Compound & Space group & Method & Result \\
\hline
AuCdRbSe$_2$ & Cmme & r²SCAN + spin-orbit coupling & valence-band spin splitting 0.00 meV; valence-band linear Rashba/Dresselhaus spin-splitting coefficient 0.00 eV Å; conduction-band spin splitting 0.00 meV; spin-splitting coefficient α for conduction electrons 0.00 eV Å \\
TlLi$_4$SbO$_6$ & C2 & r²SCAN + spin-orbit coupling & valence-band spin splitting 27 meV; conduction-band spin splitting 0.00 meV \\
Ag$_2$BaO$_4$ & I4$_1$/a & r²SCAN + spin-orbit coupling & valence-band spin splitting 0.00 meV; valence-band linear Rashba/Dresselhaus spin-splitting coefficient 0.00 eV Å; conduction-band spin splitting 0.00 meV; spin-splitting coefficient α for conduction electrons 0.00 eV Å \\
Rb$_2$Sb$_4$S$_7$ & P2$_1$/c & r²SCAN + spin-orbit coupling & valence-band spin splitting 0.00 meV; valence-band linear Rashba/Dresselhaus spin-splitting coefficient 0.00 eV Å; conduction-band spin splitting 0.00 meV; spin-splitting coefficient α for conduction electrons 0.00 eV Å \\
Y2O(CN2)2 & C2/c & r²SCAN + spin-orbit coupling & valence-band spin splitting 0.00 meV; valence-band linear Rashba/Dresselhaus spin-splitting coefficient 0.00 eV Å; conduction-band spin splitting 0.00 meV; spin-splitting coefficient α for conduction electrons 0.00 eV Å \\
YHF$_{10}$B$_2$ & P2$_1$/m & r²SCAN + spin-orbit coupling & valence-band spin splitting 0.00 meV; valence-band linear Rashba/Dresselhaus spin-splitting coefficient 0.00 eV Å; conduction-band spin splitting 0.00 meV; spin-splitting coefficient α for conduction electrons 0.00 eV Å \\
Tl2Y2Te3S & P3m1 & r²SCAN + spin-orbit coupling & valence-band spin splitting 0.00 meV; valence-band linear Rashba/Dresselhaus spin-splitting coefficient 0.07 eV Å; conduction-band spin splitting 220 meV \\
IrP$_3$O$_9$ & Cc & r²SCAN + spin-orbit coupling & valence-band spin splitting 11 meV; valence-band linear Rashba/Dresselhaus spin-splitting coefficient 0.07 eV Å; conduction-band spin splitting 0.00 meV \\
Na$_3$SiH$_7$ & C2/m & r²SCAN + spin-orbit coupling & valence-band spin splitting 0.00 meV; valence-band linear Rashba/Dresselhaus spin-splitting coefficient 0.00 eV Å; conduction-band spin splitting 0.00 meV; spin-splitting coefficient α for conduction electrons 0.00 eV Å \\
Zn$_2$K$_3$CsH$_8$ & P-3m1 & r²SCAN + spin-orbit coupling & valence-band spin splitting 0.00 meV; valence-band linear Rashba/Dresselhaus spin-splitting coefficient 0.00 eV Å; conduction-band spin splitting 0.00 meV; spin-splitting coefficient α for conduction electrons 0.00 eV Å \\
Li4Zn(PO4)2 & P21/c & r²SCAN + spin-orbit coupling & valence-band spin splitting 0.00 meV; valence-band linear Rashba/Dresselhaus spin-splitting coefficient 0.00 eV Å; conduction-band spin splitting 0.00 meV; spin-splitting coefficient α for conduction electrons 0.00 eV Å \\
W$_3$SnCs$_2$O$_{12}$ & C2 & r²SCAN + spin-orbit coupling & valence-band spin splitting 4 meV; conduction-band spin splitting 200 meV \\
C$_{14}$H$_{20}$N$_2$O$_4$ & C2/c & r²SCAN + spin-orbit coupling & valence-band spin splitting 0.00 meV; valence-band linear Rashba/Dresselhaus spin-splitting coefficient 0.00 eV Å; conduction-band spin splitting 0.00 meV; spin-splitting coefficient α for conduction electrons 0.00 eV Å \\
Bi$_2$Sr$_4$O & I4/mmm & r²SCAN + spin-orbit coupling & valence-band spin splitting 0.00 meV; valence-band linear Rashba/Dresselhaus spin-splitting coefficient 0.00 eV Å; conduction-band spin splitting 0.00 meV; spin-splitting coefficient α for conduction electrons 0.00 eV Å \\
Ac6UO12 & R-3 & r²SCAN + spin-orbit coupling & valence-band spin splitting 0.00 meV; valence-band linear Rashba/Dresselhaus spin-splitting coefficient 0.00 eV Å; conduction-band spin splitting 0.00 meV; spin-splitting coefficient α for conduction electrons 0.00 eV Å \\
AgHg$_2$O$_5$N & Pnma & r²SCAN + spin-orbit coupling & valence-band spin splitting 0.00 meV; valence-band linear Rashba/Dresselhaus spin-splitting coefficient 0.00 eV Å; conduction-band spin splitting 0.00 meV; spin-splitting coefficient α for conduction electrons 0.00 eV Å \\